formula; space group; system; method; remark; result
La2YScS6; P21/c; valence-band holes; r2SCAN+SOC; -; peak relaxation-time-normalized power factor at 600 K with S at least 100 μV K⁻¹ in absolute value 14 ×10¹⁰ W/(m K² s)
wurtzite AlAs; P63mc; -; DFT-r2SCAN; signs depend on the cell's orientation; "clamped-ion electro-optic coefficient r33 -1.59 pm/V; clamped-ion electro-optic coefficient r51 0.69 pm/V; clamped-ion electro-optic coefficient r13 0.71 pm/V"
ErSi; Cmcm; -; r2SCANh; -; formation enthalpy -0.90 eV per atom
NiIr2Zn4; I4/mmm; -; DFT-r2SCAN; -; "modulus of the iridium nuclear quadrupole coupling e²Qq/h 257 MHz; max. NQR freq. (Ir) 142 MHz"
amorphous Al0.8Sc0.2O1.5/monolayer WSe2 interface; -; -; DFT-r2SCAN; "a learned potential made the glass; this method failed its lab check"; "gate dielectric density 3.161 g/cm^3; ion-clamped dielectric constant of the insulator 3.013"
NiRh4Pt3; I4/mmm; -; DFT-r2SCAN; -; η_Q(Rh) 0.47
Ba6Nb2O11; P1; valence-band holes; r2SCAN+SOC; The holes are so heavy that they may hop rather than move in bands, which the calculation assumes; "thermopower S with 1e+18 carriers/cm³ at 600 K 772 μV K⁻¹; thermopower S with 1e+19 carriers/cm³ at 600 K 573 μV K⁻¹; thermopower S with 1e+20 carriers/cm³ at 600 K 374 μV K⁻¹; thermopower S with 1e+21 carriers/cm³ at 600 K 168 μV K⁻¹"
Zr3PdPt2In2Ga; Amm2; -; DFT-r2SCAN; -; principal component of the electric field gradient at the indium site 4.75 ×10²¹ V/m²
CuHg2GaTe4; I-42m; -; r2SCAN+rVV10; -; "principal component of the electric field gradient at the mercury site -6.43 ×10²¹ V/m²; η_Q(Hg) 0.00; modulus of the mercury nuclear quadrupole coupling e²Qq/h 60.1 MHz; max. NQR freq. (Hg) 30.1 MHz"
ScInSe2; R-3m; -; HSE06+SOC; -; intrinsic carrier concentration n_i at room temperature 2.4e+15 per cm³
SiO2; I-43m; at 300 K; DFT-r2SCAN; -; "Γ_4ph as a percentage of Γ_total for heat-carrying phonons 15; off-diagonal contribution to lattice thermal conductivity in percent 16"
Ca5BiP2; I4/mcm; -; r2SCAN+rVV10; -; average electron effective mass 0.52 m_e
LaBiOTe2; P4/nmm; -; r2SCAN shifted to the HSE06 gap+SOC; -; index of refraction n for 589 nm light 2.30
Ca8ZnIn2; Immm; -; DFT-r2SCAN; -; "principal component of the electric field gradient at the zinc site 6.07 ×10²¹ V/m²; η_Q(Zn) 0.01; modulus of the zinc nuclear quadrupole coupling e²Qq/h 17.9 MHz; max. NQR freq. (Zn) 5.37 MHz; principal component of the electric field gradient at the indium site -6.24 ×10²¹ V/m²; η_Q(In) 0.55"
Ba8Pt3Au2; C2/m; -; DFT-r2SCAN; -; "principal component of the electric field gradient at the gold site 1.57 ×10²¹ V/m²; η_Q(Au) 0.76; modulus of the gold nuclear quadrupole coupling e²Qq/h 20.7 MHz; max. NQR freq. (Au) 11.3 MHz"
Ca5Si2N6; C2/m; substitutional Fe impurity at the Ca site (FeCa), atomic position 4i: 0.09, 0, 0.71; r2SCAN with HSE06 band edges; -; classical electron capture barrier ΔE_b (initial charge +1) 0.23 eV
ScMnSi; P-62m; -; r2SCAN+SOC; -; "Sc orbital magnetic moment (spin quantization axis along [0.44 1 0]) -0.002 μB; Mn orbital magnetic moment (spin quantization axis along [0.44 1 0]) 0.014 μB; μ_orb of Sc (spins ∥ c) -0.001 μB; μ_orb of Mn (spins ∥ c) 0.010 μB"
ScHfFeIr; F-43m; 193Ir Mössbauer resonance; DFT-r2SCAN; -; "Ir Mössbauer ΔE_Q -0.42 mm/s; principal component of the electric field gradient at the iridium site -2.74 ×10²¹ V/m²; η_Q(Ir) 0.00"
Na3Tl2CaO6; C2/m; -; DFT-HSE06; -; computed band gap 0.40 eV
PdAuF6; P21/c; -; DFT-r2SCAN; -; "principal component of the electric field gradient at the gold site -29.5 ×10²¹ V/m²; η_Q(Au) 0.14; modulus of the gold nuclear quadrupole coupling e²Qq/h 391 MHz; max. NQR freq. (Au) 196 MHz"
Fe68Zr6B26 metallic glass; -; -; DFT-r2SCAN; "a learned potential made the glass; the density missed its lab check"; "mean coordination by solid-angle shells 11.845; mean bond length by solid-angle shells 2.472 Å"
In7AlP8; F-43m; interstitial In, in the growth that favours it most; r2SCAN+rVV10 with HSE06 band edges; further charges may be stable; "defect formation energy ΔH_D,q (q = +3, E_F = E_V) 0.20 eV; defect formation energy ΔH_D,q (q = +2, E_F = E_V) 1.01 eV; defect formation energy ΔH_D,q (q = +1, E_F = E_V) 2.18 eV; defect formation energy ΔH_D,q (q = 0, E_F = E_V) 3.86 eV"
a-Sb8Se92; -; -; r2SCAN+rVV10; -; "CN_avg 2.080; formation energy per atom 0.033 eV per atom"
RaAuF6; P-1; 197Au Mössbauer resonance; DFT-r2SCAN; -; "Au Mössbauer ΔE_Q -2.71 mm/s; principal component of the electric field gradient at the gold site -25.5 ×10²¹ V/m²; η_Q(Au) 0.09"
BaBiF6; P42/mcm; -; r2SCAN shifted to the HSE06 gap; -; "static index of refraction (electronic only) 1.78; electronic part of the relative permittivity (ε_el) 3.20; index of refraction n for 589 nm light 1.34; Δn(λ → ∞) 0.260; Δn(589 nm) 0.410; direct absorption edge (α = 1 μm⁻¹) 1.53 eV"
KTP-type KGeO(PO4); -; interstitial K (K(i)), in the growth environment that most promotes this defect; r2SCAN with HSE06 band edges; further charges may be stable; ΔH_f (E_F = E_VBM + E_g/2) 0.69 eV
TaMnIrPt; Pmmm; -; r2SCAN+SOC; -; "orbital magnetic moment of iridium with spins along the b axis 0.020 μB; orbital magnetic moment of platinum with spins along the b axis 0.002 μB; μ_orb of Mn (spins ∥ c) 0.002 μB"
NbPd6Au2; P42/mnm; -; DFT-r2SCAN; -; "modulus of the gold nuclear quadrupole coupling e²Qq/h 141 MHz; max. NQR freq. (Au) 71.1 MHz"
PdAu2Te6; P-31m; -; r2SCAN+rVV10; -; "principal component of the electric field gradient at the gold site 4.94 ×10²¹ V/m²; η_Q(Au) 0.00"
Mg3Au2Zn; P4/mmm; -; DFT-r2SCAN; -; "principal component of the electric field gradient at the gold site -2.96 ×10²¹ V/m²; η_Q(Au) 0.00; modulus of the gold nuclear quadrupole coupling e²Qq/h 39.1 MHz; max. NQR freq. (Au) 19.6 MHz"
CuPSe; Pnma; -; DFT-r2SCAN; -; "lowest plasmon energy ħω_pl 18.58 eV; spectral width of the indefinite-permittivity range 0.00 eV"
Ti3Te4; C2/m; -; DFT-r2SCAN; -; magnetic moment per atom 0.57 Bohr magnetons per atom